Calculated properties

r2SCAN+U predicts that rhombohedral NiFe(PO4)2 [#146] has a closest P–O contact distance of 1.49 Å, a closest Fe–O contact distance of 1.90 Å and a closest Ni–O contact distance of 1.95 Å.
r2SCAN+rVV10 predicts that SrIn2SnBr6 [R3] has a closest Sn–Br contact distance of 2.91 Å, a closest Sr–Br contact distance of 3.02 Å and a closest In–Br contact distance of 3.22 Å.
r2SCAN+rVV10 gives Sn5SbSe7 [Cmcm] a closest Sn–Se contact distance of 2.79 Å and a closest Sb–Se contact distance of 2.83 Å.
r2SCAN+rVV10 gives monoclinic Rb3GdO3 [#12] a closest Gd–O contact distance of 2.12 Å and a closest Rb–O contact distance of 2.64 Å.
r²SCAN predicts that tetragonal FeNi6Pd [#123] has a closest Fe–Ni contact distance of 2.46 Å, a first-neighbor distance r(Ni–Ni) of 2.46 Å and a closest Ni–Pd contact distance of 2.52 Å.
r²SCAN gives monoclinic MnPd2Pt8 [#12] a closest Mn–Pt contact distance of 2.71 Å, a first-neighbor distance r(Pt–Pt) of 2.73 Å and a closest Pd–Pt contact distance of 2.75 Å.
r²SCAN predicts that cubic Ra2NpPuO6 [#225] has a closest Pu–O contact distance of 2.22 Å, a closest Np–O contact distance of 2.23 Å and a closest Ra–O contact distance of 3.15 Å.
r²SCAN predicts that monoclinic Na2AcIO6 [#14] has a closest I–O contact distance of 1.87 Å, a closest Na–O contact distance of 2.37 Å and a closest Ac–O contact distance of 2.40 Å.
r2SCAN+rVV10 predicts that rhombohedral K2HgGeCl6 [#146] has a closest Ge–Cl contact distance of 2.60 Å, a closest Hg–Cl contact distance of 2.64 Å and a closest K–Cl contact distance of 3.11 Å.
r²SCAN gives Nb2CrCo3 [R-3m] a closest Cr–Co contact distance of 2.39 Å and a closest Nb–Co contact distance of 2.79 Å.
r²SCAN predicts that cubic Li6RuH8 [#225] has a closest Ru–H contact distance of 1.73 Å and a closest Li–H contact distance of 1.99 Å.
r²SCAN predicts that orthorhombic Pa3SiN6 [#36] has a closest Si–N contact distance of 1.75 Å and a closest Pa–N contact distance of 2.25 Å.